Computed values

CN on clean Cu(111) (molecular adsorbate, areal density 1.14 nm⁻²) was studied in RPBE, where its shortest bond length between an C atom of the adsorbate and an Cu atom of the surface equals 2.08 angstrom.